1. Al8Ge (I4/mmm), Ga incorporated on the Al sublattice (next to 11 Al and 1 Ge), 1 in every 24 substituted: PET-OMat-S (machine-learned potential) ΔE_sub 0.12 eV
2. Ga3Al4P2As5 (R3m), Sn substituting for As (site 1 of 5), 1 in 15: DFT-PBEsol ΔE_sub 1.56 eV